Calculated properties

Within ωB97X-D3(BJ), gaseous FeH (name: iron monohydride) is found to have a Fe–H distance of 1.578 Å.